{"formula": "amorphous gallium zinc oxide with an atomic Ga:Zn ratio of 2:1", "case": "O atom (bonded to 3 Ga; 3.73 Å from the defect) at interstitial H (charge -1; as a hydroxyl; nearest metals Ga at 2.5 Å, Ga at 2.5 Å, Ga at 2.6 Å, Ga at 3.0 Å and Ga at 3.1 Å)", "xc": "LAK on r2SCAN geometries", "remark": "such values missed their lab check; a learned potential made the glass; metals trap two of the electrons; includes a lasting rearrangement of the glass", "¹⁷O quadrupolar coupling constant C_Q [MHz]": 4.95}
{"formula": "isolated Sb adatom at the A step of stepped Os(0001) (square microfacet)", "xc": "transition-state theory on r2SCAN+rVV10", "remark": "this method missed its lab check on barriers", "per-path rate constant for hopping along the foot of the step at 25 °C [s⁻¹]": 1.3, "per-path rate constant for hopping along the foot of the step at 100 °C [s⁻¹]": 400, "per-path rate constant for hopping along the foot of the step at 250 °C [s⁻¹]": 280000, "per-path rate constant for hopping along the foot of the step at 400 °C [s⁻¹]": 1.1e+07}